Compound; Symmetry; Theory; Electronic DOS in a window of about ±0.2 eV centered on the Fermi energy [states/eV per atom]
Ca2 Cu2 In1; Immm, #71; HSE12s; 0.335
Ru2 Ta2 W3; R-3m, #166; HSE; 0.580